DFT results

ScTi<sub>2</sub>V [P4/mmm] | r²SCAN | μ_Sc: 0.50 μB | μ_Ti: 0.48 μB | μ_V: -1.73 μB